Computed values

DFT-PBEsol run on CuCo2La4 [R-3m] finished: N(E) within ~0.2 eV of EF = 0.810 states/eV per atom
DFT-HSE06 run on ScTi2N [R3m] finished: N(E) within ~0.2 eV of EF = 0.554 states/eV per atom, mean magnitude of the group velocity on the Fermi surface = 3.132 10⁵ m/s
MS2 run on Mn2Ge [P6_3/mmc], (0001)-plane biaxial strain: +1.5% finished: N(E) within ~0.2 eV of EF = 0.541 states/eV per atom, electron spin polarization in an energy window around EF = -26.35 %, highest spin moment of any atom = 2.829 Bohr magnetons
DFT-r2SCAN run on CuPt5P [P4/mmm], +1.2% [100] uniaxial strain finished: N(E) within ~0.2 eV of EF = 0.741 states/eV per atom, strain energy = 0.840 meV per atom, longitudinal stress in uniaxial tension (+) or compression (−) = 1.622 GPa
revTPSS run on W2SeTe3 [Pm], +1.5% biaxial strain in the (001) plane finished: N(E) within ~0.2 eV of EF = 0.223 states/eV per atom
DFT-PBEsol run on VRb2Br5 [I4mm], -2.4% axial strain along [001] at fixed cross-section (remark: doubtful: the average over energy may be far from the value at the Fermi level itself, and can even change the other way) finished: N(E) within ~0.2 eV of EF = 0.812 states/eV per atom
DFT (LDA) run on SnAg4Sc5 [P4/mmm] finished: N(E) within ~0.2 eV of EF = 0.953 states/eV per atom
GW (G0W0@PBEsol) run on Pd2LiSb [Fm-3m] finished: N(E) within ~0.2 eV of EF = 0.410 states/eV per atom, mean magnitude of the group velocity on the Fermi surface = 7.967 10⁵ m/s
DFT (LDA) run on TiMoSe3Te [Cm], in the unit cell of HfTiSe3Te finished: N(E) within ~0.2 eV of EF = 0.921 states/eV per atom
DFT-PBEsol run on AuNi [Pm-3m], in the unit cell of PdAu finished: N(E) within ~0.2 eV of EF = 1.515 states/eV per atom, mean magnitude of the group velocity on the Fermi surface = 2.094 10⁵ m/s, electron spin polarization in an energy window around EF = -66.08 %, highest spin moment of any atom = 0.352 Bohr magnetons
DFT-PBEsol run on NiRhCo4 [P-6m2] finished: N(E) within ~0.2 eV of EF = 1.014 states/eV per atom, electron spin polarization in an energy window around EF = -27.70 %, highest spin moment of any atom = 1.705 Bohr magnetons, magnetocrystalline anisotropy per atom (positive favours an easy axis over an easy plane) = 0.041 meV per atom, volumetric magnetocrystalline anisotropy Kmc (positive for easy axis, negative for easy plane) = 0.592 MJ/m³, orbital moment m_orb of the most strongly magnetic element = 0.075 Bohr magnetons
HSE12s run on In2NiIr2Zr3Mg [Amm2] finished: N(E) within ~0.2 eV of EF = 0.444 states/eV per atom
TM run on TiZrSe3Te [Cm], pressure: 4.5 GPa finished: N(E) within ~0.2 eV of EF = 0.231 states/eV per atom
DFT-PBEsol run on NiPt6Fe [P4/mmm], (001)-plane biaxial strain: +1% finished: N(E) within ~0.2 eV of EF = 1.147 states/eV per atom, highest spin moment of any atom = 3.147 Bohr magnetons, strain energy = 2.661 meV per atom, mean in-plane stress (negative in compression) = 3.008 GPa
DFT-r2SCAN run on Cu4Ag3Ni [Pmm2] finished: N(E) within ~0.2 eV of EF = 0.284 states/eV per atom
DFT-PBEsol run on Ag9Au [Pmmm] (remark: doubtful: the k-mesh, or the interpolation on it, may be too coarse) finished: N(E) within ~0.2 eV of EF = 0.261 states/eV per atom
HSE12s run on Ag2IrBr6 [Fm-3m], on the lattice of K2IrBr6 finished: N(E) within ~0.2 eV of EF = 0.874 states/eV per atom
DFT-r2SCAN run on HfWCSi [R3m], at 20 GPa (remark: doubtful: the average over energy may be far from the value at the Fermi level itself, and can even change the other way) finished: N(E) within ~0.2 eV of EF = 0.266 states/eV per atom
DFT-r2SCAN run on ZnNiFe2C [P4/mmm], in the unit cell of Fe2NiZnN finished: N(E) within ~0.2 eV of EF = 0.521 states/eV per atom, electron spin polarization in an energy window around EF = -42.93 %, highest spin moment of any atom = 2.340 Bohr magnetons
DFT-PBEsol run on Ru3Nb [I4/mmm], -1.2% [001] uniaxial strain finished: N(E) within ~0.2 eV of EF = 1.061 states/eV per atom, mean magnitude of the group velocity on the Fermi surface = 4.416 10⁵ m/s, strain energy = 1.905 meV per atom, longitudinal stress in uniaxial tension (+) or compression (−) = -3.161 GPa
MS0 run on Mg4Rh2PtAu [R-3m], -1% biaxial strain in the (0001) plane finished: N(E) within ~0.2 eV of EF = 0.144 states/eV per atom
HSEsol run on Hf8Cr [I4/mmm] finished: N(E) within ~0.2 eV of EF = 1.076 states/eV per atom
DFT-HSE06 run on Co7W [Fm-3m] finished: N(E) within ~0.2 eV of EF = 0.490 states/eV per atom, electron spin polarization in an energy window around EF = 61.15 %, highest spin moment of any atom = 2.021 Bohr magnetons
MS0 run on Ni2Te [P6_3/mmc] finished: N(E) within ~0.2 eV of EF = 0.671 states/eV per atom